Simulation summary

compound	symmetry	case	theory	result
YSeCl	Pmmn	-	HSE06+D3	volume 29 Å³ per atom
Li3Ge	Fm-3m	-	r2SCAN+rVV10	calculated band gap 0.0 eV
Mn₂Co₃Ge	P3̄m1	pressurized to 6 GPa	MS-PBEl	density of states within about 0.2 eV of the Fermi level 0.329 states/eV per atom; spin polarisation near the Fermi level 99.12 %; largest spin moment on one atom 3.033 μB
Pt₅PdS₁₂	C2/m	-0.8% [100] uniaxial strain	rev-vdW-DF2	hole mass (harmonic mean over directions) 0.980 m_e; energy relative to the unstrained cell 0.540 meV/atom; uniaxial stress, positive in tension -1.107 GPa
PtCu₆	Fmmm	-	MACE-MPA-0 (machine-learned potential)	lowest optical phonon at the zone centre (negative if imaginary) -69.43 cm⁻¹
C10H6N2O2	P-1	-	r2SCAN+D3(BJ)	bulk modulus 12 GPa
Sc₂S	P6₃mc	-	HSE06	density of states within about 0.2 eV of the Fermi level 0.670 states/eV per atom
Pb₅S₂SeTe₂	I4mm	+3% biaxial strain in (110), no Poisson relaxation	r²SCAN	energy relative to the unstrained cell 14.91 meV/atom; mean in-plane stress, positive in tension 2.367 GPa
Pd₂Au₈InSn	P1̄	-2.25% isotropic strain within the (001) plane	PET-OMat-S (machine-learned potential)	volume 18 Å³ per atom
CaMgPH	R3̄m	-	AM05	hole mass (harmonic mean over directions) 0.339 m_e
In₄PAsSb₂	I4̄2m	-	PBEsol	energy relative to the P-4m2 order -6.254 meV/atom
Zn4STe3	P3m1	-	HSE06	calculated smallest direct gap 1.404 eV
RuCoPbO6	P312	-	PBEsol	calculated band gap 0.0 eV
Cs₂HI	P4/mbm	+1% isotropic strain within the (001) plane	PBEsol	hole mass (harmonic mean over directions) 2.931 m_e; energy relative to the unstrained cell 0.476 meV/atom; mean in-plane stress, positive in tension 0.223 GPa
CdClI	P2₁/m	+3.6% [001] uniaxial strain	HSE06+BSE	refractive index at 589 nm with excitons 2.248
Hf₇P₃	P6₃mc	-	HSEsol	calculated band gap 0.0 eV